Crystal; System; Method; Remark; Fraction of sites with stable charge state +2 [%]; Fraction of sites with stable charge state 0 [%]
vacant O site in amorphous In–Hf oxide (In:Hf = 5:1); 20 electron-trapping sites sampled, Fermi level at the CBM; HISS; "a learned potential made the glass; not checked against measurements"; 65; 35